Calculated properties

At the PBE0-D3(BJ)//ωB97X-D3(BJ) level, the gas-phase conversion of VCl₄ to V(SiH₃)Cl₃ via silylation by Si₂H₆ with release of SiH₃Cl (remark: not checked against measurements) shows a H(products) − H(reactants) at 298 K of 23.4 kJ/mol. According to PBE0-D3(BJ)//ωB97X-D3(BJ), the gas-phase ligand-exchange reaction MoF₆ + GeH₄ → MoHF₅ + GeH₃F (remark: not checked against measurements) has a H(products) − H(reactants) at 298 K of 65.0 kJ/mol.